Computed values

RuNbO4 (Cmmm) | SevenNet-l3i5 (machine-learned potential) | shear modulus (Hill average): 71.15 GPa | Young's modulus (Hill average): 194.2 GPa
Fe2Co2PtNi7 (Pmm2) | EAM (force field) | shear modulus (Hill average): 66.43 GPa | Young's modulus (Hill average): 177.0 GPa
SnHfO2S (P4/mmm) | SevenNet-0 (machine-learned potential) | shear modulus (Hill average): 58.55 GPa | Young's modulus (Hill average): 152.6 GPa | elastic constant C11: 327.4 GPa | elastic constant C12: 107.1 GPa | elastic constant C13: 41.48 GPa | elastic constant C33: 190.9 GPa
Be12Hf (I4/mmm) | PET-OMat-S (machine-learned potential) | shear modulus (Hill average): 129.9 GPa | Young's modulus (Hill average): 287.0 GPa | elastic constant C11: 349.6 GPa | elastic constant C12: -12.29 GPa | elastic constant C13: 40.64 GPa | elastic constant C33: 254.6 GPa
Cs2Sn4Cl5Br5 (Cm) | PET-OMAD-S (machine-learned potential) | shear modulus (Hill average): 7.48 GPa | Young's modulus (Hill average): 18.77 GPa | Poisson's ratio (Hill average): 0.254 | longitudinal speed of sound in a polycrystal: 2.282 km/s | transverse speed of sound in a polycrystal: 1.310 km/s | elastic Debye temperature: 137.4 K
inverse perovskite LiBaH3 | PBE | shear modulus (Hill average): 40.42 GPa | Young's modulus (Hill average): 89.54 GPa | elastic constant C11: 89.48 GPa | elastic constant C12: 12.31 GPa | elastic constant C44: 41.69 GPa
PbSi5Ge5C (Cm) | PET-OMAD-S (machine-learned potential) | shear modulus (Hill average): 43.01 GPa | Young's modulus (Hill average): 108.7 GPa | Poisson's ratio (Hill average): 0.264 | longitudinal speed of sound in a polycrystal: 5.245 km/s | transverse speed of sound in a polycrystal: 2.970 km/s | elastic Debye temperature: 359.2 K
ordered Sn0.5Ge2.5N4 (Pm) | PET-OMat-S (machine-learned potential) | shear modulus (Hill average): 68.56 GPa | Young's modulus (Hill average): 177.6 GPa | Poisson's ratio (Hill average): 0.295 | Vickers hardness (empirical estimate): 10.35 GPa | longitudinal speed of sound in a polycrystal: 6.699 km/s | transverse speed of sound in a polycrystal: 3.611 km/s
cristobalite-type BPO4 (I-4) | PET-MAD-S 1.6 (machine-learned potential) | shear modulus (Hill average): 62.97 GPa | Young's modulus (Hill average): 138.9 GPa | elastic constant C11: 147.8 GPa | elastic constant C12: -38.20 GPa | elastic constant C13: 44.46 GPa | elastic constant C33: 166.7 GPa
simple cubic Sb | PET-OMAD-S (machine-learned potential) | shear modulus (Hill average): 30.76 GPa | Young's modulus (Hill average): 79.15 GPa | energy relative to the R-3m structure: 21.63 meV/atom [expt.: Sb (R-3m): shear modulus 20.6 GPa; Sb (rhombohedral, R-3m): Young's modulus 78 GPa]
Y3Si2F (P-4m2) | PET-MAD-S 1.6 (machine-learned potential) | shear modulus (Hill average): 14.80 GPa | Young's modulus (Hill average): 41.47 GPa | elastic constant C11: 88.54 GPa | elastic constant C12: 55.44 GPa | elastic constant C13: 62.18 GPa | elastic constant C33: 94.07 GPa
cubic MoO3, same cell size and shape as ReO3 | PET-OMAD-S (machine-learned potential) | shear modulus (Hill average): 120.5 GPa | Young's modulus (Hill average): 311.7 GPa | elastic constant C11: 642.1 GPa | elastic constant C12: 57.39 GPa | elastic constant C44: 60.00 GPa | Poisson's ratio (Hill average): 0.294
Ga6AlSb2As5 (Cm) | PET-OMAD-S (machine-learned potential) | shear modulus (Hill average): 34.10 GPa | Young's modulus (Hill average): 85.60 GPa | Poisson's ratio (Hill average): 0.255 | Vickers hardness (empirical estimate): 5.149 GPa | longitudinal speed of sound in a polycrystal: 4.470 km/s | transverse speed of sound in a polycrystal: 2.563 km/s
TiNbAlC (P-6m2) | PET-OMAD-S (machine-learned potential) | shear modulus (Hill average): 105.2 GPa | Young's modulus (Hill average): 254.6 GPa | elastic constant C11: 280.8 GPa | elastic constant C12: 77.07 GPa | elastic constant C13: 81.90 GPa | elastic constant C33: 271.9 GPa
CuAu-ordered GaP0.5As0.5 (P-4m2), same cell size and shape as Al2PAs | PBEsol | shear modulus (Hill average): 47.39 GPa | Young's modulus (Hill average): 116.5 GPa | elastic constant C11: 143.9 GPa | elastic constant C12: 22.83 GPa | elastic constant C13: 49.35 GPa
V4P2O (P-6m2) | PET-OMat-S (machine-learned potential) | shear modulus (Hill average): 19.41 GPa | Young's modulus (Hill average): 54.73 GPa | elastic constant C11: 109.9 GPa | elastic constant C12: 104.0 GPa | elastic constant C13: 84.60 GPa | elastic constant C33: 147.1 GPa